Calculated properties

Calculations on Rb2GeTe2Se (C2/m) with r²SCAN+rVV10 yield a rubidium 4p occupation number per atom of 6.0, a Rb 4p-band center vs. VBM (occupied states) of -10.76 eV, a germanium 4s occupation number per atom of 1.3, a Ge 4s-band center vs. VBM (occupied states) of -9.07 eV, a germanium 4p occupation number per atom of 2.4 and a tellurium 5s occupation number per atom of 1.8.
With r2SCAN, we obtain for Th6AsSe2S3 (C2/m) a Th–S nearest-neighbor distance of 2.85 Å, a Th–As nearest-neighbor distance of 2.97 Å and a Th–Se nearest-neighbor distance of 3.00 Å.